We ran DFT-r2SCAN on TiV4W3 (space group P4/mmm) and found that its 450 nm reflectance is 54 %, its 550 nm reflectance is 53 %, its 633 nm reflectance is 55 % and its 650 nm reflectance is 55 %. We ran r2SCAN+rVV10 on Cs2Zn3GeAs4 (space group C222) and found that its 450 nm reflectance is 36 %, its 550 nm reflectance is 33 %, its 633 nm reflectance is 30 % and its 650 nm reflectance is 30 %. When CrNi2Ir (space group P4/mmm) is calculated with DFT-r2SCAN, the 450 nm reflectance is 69 %, the 550 nm reflectance is 68 %, the 633 nm reflectance is 67 % and the 650 nm reflectance is 66 %. We ran DFT-r2SCAN on CoPtCu (space group P4/nmm) and found that its 450 nm reflectance is 63 %, its 550 nm reflectance is 68 %, its 633 nm reflectance is 68 % and its 650 nm reflectance is 69 %.